Simulation summary

Compound & Space group & Case & Functional & Remark & Result \\
\hline
isolated neutral Hf–Tl atom pair & - & lowest electronic state obtained, classical binary collision, repulsive part of the potential only, energy in the centre-of-mass frame & scalar-relativistic LDA & not checked against measurements & momentum-transfer cross section (at 100 eV) 5.76 Å²; momentum-transfer cross section (at 300 eV) 3.76 Å²; momentum-transfer cross section (at 1000 eV) 2.23 Å²; momentum-transfer cross section (at 3000 eV) 1.31 Å² \\
wurtzite GaN & P63mc & Ge on Ga's site next to Mn on Ga's site, charge 0, spin 5/2, about C1 symmetry, nucleus: Ga with 4 N at 1.91 to 1.96 Å, 3.18 Å from the atom with the most spin, the lower in isotropic coupling's size of 2 such & HSE06 & the isotropic part lacks core polarization & isotropic ⁶⁹Ga hyperfine coupling a 8.45 MHz; axial ⁶⁹Ga hyperfine coupling b (A∥ = a + 2b) 0.64 MHz \\
reaction Ru(tmm)(CO)3(g) + AlH(CH3)2(g) → RuAl(s) + 2 CH3CCH(g) + 3 CO(g) + 5/2 H2(g) & - & tmm: trimethylenemethane & CCSD(T) with measured sublimation enthalpies and rev-vdW-DF2's formation energy of the solid & - & reaction enthalpy at 298 K 3.20 eV \\
amorphous In-Ga oxide (In:Ga = 2:1) & - & In atom (bonded to 6 O; to 7 O without the defect; 3.91 Å from the defect) at an O vacancy (charge +2; the missing O was bonded to 2 In and 1 Ga; nearest metals In at 2.0 Å, In at 2.1 Å, Ga at 2.4 Å, In at 2.9 Å and Ga at 3.4 Å) & r²SCAN & not checked against measurements; a learned potential made the glass; includes a lasting rearrangement of the glass; without the cell's charged background, about 0.2 eV higher per unit of positive charge; with the core hole its sign may differ & initial-state In 1s binding-energy shift (relative to its element's mean in the defect-free film) 0.25 eV; initial-state In 1s binding-energy shift (relative to the same atom without the defect) 0.03 eV \\
amorphous In-Zn-O with In:Zn = 1:5 & - & Zn atom (bonded to 5 O; 3.80 Å from the defect) at interstitial H (charge -1; as H on metal; nearest metals Zn at 1.6 Å, Zn at 1.7 Å, Zn at 2.9 Å, Zn at 3.2 Å and Zn at 3.2 Å) & LAK on r2SCAN geometries & such values missed their lab check; a learned potential made the glass; usually not the lowest form at this charge; includes a lasting rearrangement of the glass & quadrupole coupling C_Q of ⁶⁷Zn 27.9 MHz \\
the reaction CH3CNCH3* → CH3CNCH2* + H* on Ni/Si-terminated NiSi(010) (axes b < a < c) & - & - & harmonic transition-state theory on optB88-vdW//rev-vdW-DF2 & the same calculation in rev-vdW-DF2 missed its lab check on barriers & log10 of the forward rate constant in s⁻¹ (200 °C) 3.6; log10 of the forward rate constant in s⁻¹ (300 °C) 5.0; log10 of the forward rate constant in s⁻¹ (400 °C) 6.1; log10 of the backward rate constant in s⁻¹ (300 °C, per site at unit coverages) 6.8 \\
a regular Ge-Ge bond with added O near the interface of nitrided GeO2 on Ge(001) & - & 1.1 Å into the Ge from interface 2 & r²SCAN & one site in one model; a metastable level in HSE06; its rebonding leaves an atom further out short of a bond; the same calculation in HSE06 missed its lab check & transition level above valence band of Ge (+2/+1) 0.10 eV \\
aqueous MoO$_2$(OH)-OMoO$_2$OH + H$_3$PO$_4$ reaction (Mo–O cleavage, MoO$_3$ cluster model) & - & extra explicit waters: 2, etchant: 1 M, path: new group binds to the metal first & PBE0-D3(BJ)/SMD//B3LYP-D4 & this method missed its lab check; includes the metal's uptake of water; the metal may hold too few waters; forms with a further bridge, which can be much lower, were left out & Gibbs energy of the reactant complex relative to the separated reactants (25 °C) 3.4 kJ/mol; Gibbs energy of the first transition state relative to the separated reactants (Mo-O forms and H transfer, 25 °C) 30.5 kJ/mol; Gibbs energy of the first intermediate relative to the separated reactants (with the bond whole and a new group other than water on the metal, 25 °C) -12.6 kJ/mol; Gibbs energy of the second transition state relative to the separated reactants (H transfer, 25 °C) 14.2 kJ/mol; Gibbs energy of the second intermediate relative to the separated reactants (with the bond whole and a new group other than water on the metal, 25 °C) 11.3 kJ/mol; Gibbs energy of the third transition state relative to the separated reactants (Mo-O breaks, 25 °C) 6.1 kJ/mol \\
second transition structure in the aqueous cleavage of the silicon-silicon bond of SiH$_2$(SiH$_3$)-SiH$_3$ (a cluster model of silicon) by HF & - & 1 further explicit water, etchant at 1 mol/L, associative path; at this point: Si-Si breaks and H transfer & B3LYP-D4/C-PCM & - & Si-Si distance (bond to the leaving group) 2.793 Å; magnitude of the imaginary frequency 286 cm-1 \\
MgO & Fm-3m & B on Mg's site, net spin 0 μB at charge +1 and 1 μB at charge 0 & HISS & this method missed its lab check & transition level above valence band (+1/0) 6.38 eV; transition level below conduction band (+1/0) 1.43 eV \\
gaseous TiCl3(NMe2) & - & name: trichloro(dimethylamido)titanium & binary-encounter-Bethe (BEB) theory on G0W0 levels//ωB97X-D3(BJ) & not checked against measurements & total electron-impact ionization cross section at 10 eV 0.0220 Å²; total electron-impact ionization cross section at 12 eV 0.392 Å²; total electron-impact ionization cross section at 15 eV 3.06 Å²; total electron-impact ionization cross section at 20 eV 8.17 Å²; total electron-impact ionization cross section at 30 eV 15.2 Å²; total electron-impact ionization cross section at 50 eV 20.8 Å² \\
thermal ALD of Ru on Ru(0001) from Ru(hfac)2(CO)2, then HCOOH & - & doses: 10 Pa for 2 s then 100 Pa for 10 s, with 5 s purges, hfac: hexafluoroacetylacetonate & a mean-field microkinetic model on optB88-vdW//rev-vdW-DF2 (worse than guessing on published processes) & this model missed its lab check; the model has no sink for the precursor's carbon, so any that stays limits growth; self-limited growth & net Ru growth per cycle (400 °C) 0.93 atoms/nm² \\
ordered Hf$_{0.5}$Zr$_{0.5}$O$_2$ & Pc, #7 & nitrogen-yttrium pair (N$_{\mathrm{O}}$–Y$_{\mathrm{Hf}}$), polar orthorhombic phase, Hf and Zr in alternate (001) planes, charge +3, spin 1/2, on the O site with 2 Hf and 1 Zr at a mean 2.11 Å, about C1 symmetry, nucleus: Zr with 6 O at 1.99 to 2.24 Å and 1 N at 2.26 Å, 2.26 Å from the atom with the most spin & HSE06 & the isotropic part lacks core polarization & axial ⁹¹Zr hyperfine coupling b (A∥ = a + 2b) -5.61 MHz \\
one O2 molecule on free-standing monolayer h-BN with a triangular 16-atom hole (ten B and six N) whose 12 rim atoms are replaced by O & - & the relaxed defect's two sides differ, and one is called the upper & rev-vdW-DF2 on r2SCAN+rVV10 geometries & r2SCAN+rVV10 missed its lab check on the few such cases measured & adsorption energy (in its physisorption well on the upper side, negative if bound) -0.079 eV \\
Ge(100)-(2×1), with one Cl on each dimer atom, after replacing 6.3 Cl per nm² by F & - & reaction Cl(surface) + 1/2 F2(g) → F(surface) + 1/2 Cl2(g), 1.28 nm² cell & r2SCAN+rVV10 & this method missed its lab check on metals & mean reaction energy (from zero up to this coverage) -1.51 eV \\
amorphous Ga-Zn oxide (Ga:Zn = 5:1) & - & Zn atom (bonded to 4 O; 3.30 Å from the defect) at an O vacancy (charge +2; the missing O was bonded to 2 Ga and 1 Zn; nearest metals Zn at 2.2 Å, Ga at 2.4 Å, Ga at 2.9 Å, Zn at 3.3 Å and Ga at 3.3 Å) & r²SCAN & not checked against measurements; a learned potential made the glass; includes a lasting rearrangement of the glass; without the cell's charged background, about 0.2 eV higher per unit of positive charge; with the core hole its sign may differ & initial-state Zn 1s binding-energy shift (relative to its element's mean in the defect-free film) -0.02 eV; initial-state Zn 1s binding-energy shift (relative to the same atom without the defect) -0.46 eV \\
bare AlN(10-10) & - & C atom (bonded to H and 2 C, and to Al of the surface; one of 2 alike) of adsorbed HfCp(NMe2)3 (with a ligand detached from its metal), coverage 0.59 per nm² & PBEsol ΔSCF on r2SCAN+rVV10 geometries & not checked against measurements; partly dissociated, with a bond stretched by over 18%; at best metastable, as a reacted form is lower & core-level C 1s binding-energy shift (relative to C bonded to H, 2 C and Hf in gaseous HfCp(NMe2)3) -0.45 eV \\
N on freestanding ML-MoSe$_2$ & - & surface coverage 0.66 /nm² & r2SCAN+rVV10 & at best metastable, as a reacted form is lower in r2SCAN+rVV10 & net Bader charge on the adsorbate -1.05 e; vacuum level shift on adsorption 0.00 eV; magnitude of the adsorbate's Hirshfeld spin moment 0.54 μB \\
Lu-substituted GaN in the layered hexagonal phase, kept flat, with Lu at 33.3% cation-site occupancy & - & in-plane lattice fixed to that of wurtzite (0001) at 0% biaxial strain, one Ga$_{32}$Lu$_{16}$N$_{48}$ special quasirandom structure & r2SCAN+rVV10 & - & mean Bader charge of Ga 1.65 e; mean Bader charge of Lu 1.94 e; mean Bader charge of N -1.75 e \\
amorphous In-Ga-O with In:Ga = 1:5 & - & O atom (bonded to 2 In and 1 Ga at 1.85 to 2.27 Å), no defects, quench #3 & LAK on r2SCAN geometries & such values missed their lab check; a learned potential made the glass & quadrupole coupling C_Q of ¹⁷O 4.49 MHz \\
rhombohedral AlLaO$_3$ & R$\bar{3}$c, #167 & magnesium-hydrogen pair (Mg$_{\mathrm{Al}}$–H$_{\mathrm{i}}$), charge -2, C1 symmetry, local vibrational mode: the 2nd highest of 3 & r²SCAN & may depend on the cell's size and k-points & harmonic wavenumber 1170 cm-1; harmonic wavenumber (D in place of the defect's H) 856 cm-1 \\
GaP & - & arsenic replacing gallium (As$_{\mathrm{Ga}}$), lowest-energy structure taken separately for each charge & DD-r2SCAN & not checked against measurements & isotropic principal value of the elastic dipole (positive if it expands the crystal) (charge +1, Fermi level at the valence band top) 3.6 eV \\
pristine Cu(100) & - & band of the Mo-O stretch of O bonded to Cu and Mo (one mode per cell) at the reacting site after the step MoO2Cl2 → MoO2Cl* + Cl*, lateral cell size 1.0 nm² & rev-vdW-DF2 & not checked against measurements; the product may have lower forms & infrared intensity (per cell, field normal to the surface) 3.7 km/mol \\
gaseous Cr(CO)4(NH3) & - & name: amminetetracarbonylchromium & ωB97X-D3(BJ) & - & shortest Cr-C distance (center to ligand) 1.829 Å; longest Cr-C distance (center to ligand) 1.901 Å; Cr-N distance 2.176 Å; smallest C-Cr-C angle 88 degrees; largest C-Cr-C angle 173 degrees; smallest C-Cr-N angle 93 degrees \\